Simulation summary

adsorbate-free Ru (0001) facet, Cl atom (bonded to 3 Ru of the surface) of the adsorbed product of the step TaCl5 → TaCl4* + Cl*, adsorbed at an areal density of 0.99/nm² | PBEsol ΔSCF on r²SCAN+rVV10 geometries (remark: not checked against measurements; the product may have lower forms) | Cl 2p3/2 BE shift (adsorbate-free surface's work function added, ref. average of the inequivalent Ta-bonded Cl atoms in TaCl5 gas) -1.82 eV
bare a-InGaZnO4, Cl atom (bonded to 2 Zn of the surface) of reacted HCl (split into Cl (on Zn) and H (on O)), adsorbed at an areal density of 0.86/nm² | HSE06 ΔSCF on r²SCAN+rVV10 geometries (remark: not checked against measurements; one small patch, and a learned potential made the glass; other products may be lower) | EB(Cl 2p3/2) − EB(Cl 2p3/2, Cl bonded to H in HCl gas) -2.81 eV
surface-fluorinated (-111)-oriented monoclinic HfO2 (fluorine areal density 18.3 nm⁻²), Cl atom (bonded to Mo; one of 2 alike) of intact adsorbed MoO2Cl2, adsorbed at an areal density of 0.76/nm² | HSE06 ΔSCF on r²SCAN+rVV10 geometries (remark: not checked against measurements; the surface is metastable, as it has a lower form; a bond of the surface opens) | EB(Cl 2p3/2) − EB(Cl 2p3/2, Cl bonded to Mo in MoO2Cl2 gas) -0.39 eV
bare, unpassivated NiSi(010) (space group No. 62, Pnma setting, b shortest), Cl atom (in Cl3Si; bonded to Si; one of 2 alike) of reacted SiCl4 (split into Cl3Si (on Ni and Si) and Cl (on Si)), adsorbed at an areal density of 0.89/nm² | RPBE ΔSCF on r²SCAN+rVV10 geometries (remark: not checked against measurements; the thin slab distorts; the surface is metastable, as it has a lower form; other products may be lower) | ΔBE(Cl 2p3/2) vs. Cl bonded to Si in SiCl4(g) (adsorbate-free surface work function Φ added) -2.46 eV
adsorbate-free Rh (111) facet, Cl atom (bonded to Al, and to Rh of the surface; one of 2 alike) of intact adsorbed AlCl3, adsorbed at an areal density of 1.01/nm² | RPBE ΔSCF on r²SCAN+rVV10 geometries (remark: not checked against measurements; at best metastable, as a reacted form is lower) | ΔBE(Cl 2p3/2) vs. Cl bonded to Al in AlCl3(g) (adsorbate-free surface work function Φ added) -2.83 eV
adsorbate-free Mo (110) facet, Cl atom (in Cl2Ti; bonded to Ti, and to 3 Mo of the surface) of the adsorbed product of the step TiCl3* → TiCl2* + Cl* (earlier: TiCl4 dissociates at its bond to Cl), adsorbed at an areal density of 0.89/nm² | PBEsol ΔSCF on r²SCAN+rVV10 geometries (remark: not checked against measurements; the product may have lower forms) | ΔBE(Cl 2p3/2) vs. Cl bonded to Ti in TiCl4(g) (adsorbate-free surface work function Φ added) -1.40 eV
amorphous Si3N4 surface with 4.3 NH2 and 4.3 NH groups per nm², Cl atom (bonded to Cl; accepting an H bond from N) of intact adsorbed Cl2, adsorbed at an areal density of 0.86/nm² | HSE06 ΔSCF on r²SCAN+rVV10 geometries (remark: not checked against measurements; one small patch, and a learned potential made the glass; the surface is metastable, as it has a lower form; less sure, as electrons probably drifted into a level that the hole pulls down) | BE(Cl 2p3/2) − BE(Cl 2p3/2, Cl bonded to Cl in Cl2 gas) -5.80 eV
adsorbate-free Ir (111) facet, Cl atom (in BCl2; bonded to B, and to Ir of the surface) of the adsorbed product of the step BCl3 → BCl2* + Cl*, adsorbed at an areal density of 0.98/nm² | r²SCAN ΔSCF on r²SCAN+rVV10 geometries (remark: not checked against measurements; the product may have lower forms) | ΔBE(Cl 2p3/2) vs. Cl bonded to B in BCl3(g) (adsorbate-free surface work function Φ added) -2.71 eV | initial-state term of ΔEB(Cl 2p3/2) relative to Cl attached to B in BCl3 gas, after adding the work function Φ of the adsorbate-free surface 0.64 eV | screening term in ΔEB(Cl 2p3/2) relative to B-bound Cl in BCl3(g), with the adsorbate-free work function φ added to the Fermi-referenced EB -3.35 eV
bare (100) face of TiN, Cl atom (bonded to Ti of the surface) of reacted Si(nPr)Cl3 (split into C3H7Cl2Si (on Ti) and Cl (on Ti)), adsorbed at an areal density of 0.86/nm² | r²SCAN ΔSCF on r²SCAN+rVV10 geometries (remark: not checked against measurements; other products may be lower) | core-level Cl 2p3/2 binding-energy shift (relative to Cl bonded to Si in gaseous Si(nPr)Cl3, after adding the adsorbate-free surface's work function) -5.34 eV | initial-state part of the Cl 2p3/2 shift (relative to Cl bonded to Si in gaseous Si(nPr)Cl3, after adding the adsorbate-free surface's work function) -2.90 eV | final-state (screening) part of the Cl 2p3/2 shift (relative to Cl bonded to Si in gaseous Si(nPr)Cl3, after adding the adsorbate-free surface's work function) -2.44 eV
pristine (0001) facet of α-phase Al2O3, Cl atom (bonded to Si, and to Al of the surface) of intact adsorbed SiCl4, adsorbed at an areal density of 0.73/nm² | r²SCAN ΔSCF on r²SCAN+rVV10 geometries (remark: not checked against measurements; at best metastable, as a reacted form is lower) | EB(Cl 2p3/2) − EB(Cl 2p3/2, Cl bonded to Si in SiCl4 gas) 0.07 eV | initial-state contribution to the Cl 2p3/2 core-level shift relative to Cl bonded to Si in gas-phase SiCl4 1.14 eV | final-state contribution to the Cl 2p3/2 core-level shift relative to Cl bonded to Si in gas-phase SiCl4 -1.07 eV
dehydrated a-SiO2 surface carrying free OH groups (1.4 per nm²) alongside strained, exposed Si atoms, Cl atom (in CH3AlCl; bonded to Al; accepting an H bond from O) of reacted AlMe2Cl (split into CH3AlCl (on O) and CH3 (on Si)), adsorbed at an areal density of 0.69/nm² | PBEsol ΔSCF on r²SCAN+rVV10 geometries (remark: not checked against measurements; one small patch, and a learned potential made the glass; the surface is metastable, as it has a lower form; other products may be lower) | core-level Cl 2p3/2 binding-energy shift (relative to Cl bonded to Al in gaseous AlMe2Cl) 0.21 eV
pristine CoSi2(111) terminated by a complete Si–Co–Si triple layer, Cl atom (bonded to Si of the surface) of reacted MoCl5 (split into Cl3Mo (on Co and Si), Cl (on Co and Si) and Cl (on Si)), adsorbed at an areal density of 0.91/nm² | PBEsol ΔSCF on r²SCAN+rVV10 geometries (remark: not checked against measurements; other products may be lower) | ΔBE(Cl 2p3/2) vs. Cl bonded to H in HCl(g) (adsorbate-free surface work function Φ added) -3.82 eV
clean Si(100)-p(2×2) with buckled dimers, Cl atom (bonded to Si of the surface; one of 3 alike) of reacted NbCl5 (split into Cl2Nb (on Si) and 3 × Cl (on Si)), adsorbed at an areal density of 0.85/nm² | HSE06 ΔSCF on r²SCAN+rVV10 geometries (remark: not checked against measurements; other products may be lower) | Cl 2p3/2 core-level shift vs. the mean of the non-equivalent Nb-bonded Cl sites in gaseous NbCl5 -2.04 eV
bare (110) face of RuAl, Cl atom (bonded to Ta, and to Ru of the surface; one of 4 alike) of intact adsorbed TaCl5, adsorbed at an areal density of 1.00/nm² | PBEsol ΔSCF on r²SCAN+rVV10 geometries (remark: not checked against measurements; at best metastable, as a reacted form is lower) | Cl 2p3/2 CLS w.r.t. Ta-bound Cl in TaCl5(g) (heavy-neighbour distance 2.32 Å, adsorbate-free surface WF added) -1.91 eV
bare C54-TiSi2(001), Cl atom (bonded to Ti and Si of the surface) of reacted Si2Cl6 (split into Cl2Si2 (on Si and Ti), 3 × Cl (on Ti) and Cl (on Si and Ti)), coverage 0.64 per nm² | r²SCAN ΔSCF on r²SCAN+rVV10 geometries (remark: not checked against measurements; the thin slab distorts; the surface is metastable, as it has a lower form; other products may be lower) | ΔBE(Cl 2p3/2) vs. Cl bonded to Si in Si2Cl6(g) (adsorbate-free surface work function Φ added) -4.38 eV | initial-state term of ΔEB(Cl 2p3/2) relative to Cl attached to Si in Si2Cl6 gas, after adding the work function Φ of the adsorbate-free surface -1.40 eV | screening term in ΔEB(Cl 2p3/2) relative to Si-bound Cl in Si2Cl6(g), with the adsorbate-free work function φ added to the Fermi-referenced EB -2.98 eV
adsorbate-free Cu (111) facet, Cl atom (bonded to As, and to Cu of the surface) of intact adsorbed AsCl3, adsorbed at an areal density of 1.14/nm² | PBEsol ΔSCF on r²SCAN+rVV10 geometries (remark: not checked against measurements; at best metastable, as a reacted form is lower) | ΔBE(Cl 2p3/2) vs. Cl bonded to As in AsCl3(g) (adsorbate-free surface work function Φ added) -2.72 eV
bare (110) face of NiAl, Cl atom (in Cl3Si; bonded to Si, and to Al of the surface) of reacted SiCl4 (split into Cl3Si (on Al and Ni) and Cl (on Al and Ni)), adsorbed at an areal density of 1.08/nm² | RPBE ΔSCF on r²SCAN+rVV10 geometries (remark: not checked against measurements; other products may be lower) | ΔBE(Cl 2p3/2) vs. Cl bonded to Si in SiCl4(g) (adsorbate-free surface work function Φ added) -2.80 eV
bare W(110), Cl atom (bonded to B, and to W of the surface; one of 3 alike) of intact adsorbed BCl3, coverage 0.88 per nm² | RPBE ΔSCF on r²SCAN+rVV10 geometries (remark: not checked against measurements; at best metastable, as a reacted form is lower) | ΔBE(Cl 2p3/2) vs. Cl bonded to B in BCl3(g) (adsorbate-free surface work function Φ added) -2.37 eV